{"compound": "CaGeBr4", "space_group": "C2/m", "method": "r2SCAN+rVV10", "mh* at 9° from [10−1] [mₑ]": 0.86, "m*h,b [mₑ]": 1.0, "valence-band hole effective mass at an angle of 28° to the reciprocal axis c* [mₑ]": 2.8}
{"compound": "K2BeSnS4", "space_group": "I-4", "method": "r2SCAN+rVV10", "hole effective mass in the ab plane [mₑ]": 1.3, "c-axis hole mass mh,c [mₑ]": 0.59}
{"compound": "Ca2LaAgSe4", "space_group": "P2/m", "method": "r2SCAN+rVV10", "m*h,b [mₑ]": 0.56, "effective mass of holes in the [101] direction [mₑ]": 0.88, "effective mass of holes in the [10−1] direction [mₑ]": 13}
{"compound": "KNaHfBr6", "space_group": "P-31c", "method": "r2SCAN+rVV10", "hole effective mass in the ab plane [mₑ]": 19, "c-axis hole mass mh,c [mₑ]": 3.1}
{"compound": "GaV2O6", "space_group": "P42nm", "method": "r2SCAN+U", "hole effective mass in the ab plane [mₑ]": 16, "c-axis hole mass mh,c [mₑ]": 35}
{"compound": "CsMgNpTe3", "space_group": "Cmcm", "method": "r2SCAN+rVV10", "hole mass along the a-axis [mₑ]": 0.25, "m*h,b [mₑ]": 7.1, "c-axis hole mass mh,c [mₑ]": 28}
{"compound": "lithium gallate", "space_group": "Pna21", "method": "DFT-r2SCAN", "c-axis hole mass mh,c [mₑ]": 0.94, "m*h,b [mₑ]": 3.9, "hole mass along the a-axis [mₑ]": 4.2}
{"compound": "Tl2InVBr6", "space_group": "P-1", "method": "r2SCAN+U+rVV10", "mh* at 13° from [11−1] [mₑ]": 1.0, "mh* at 14° from [1−10] [mₑ]": 1.3, "hole effective mass mh* at 10° from [001] [mₑ]": 2.1}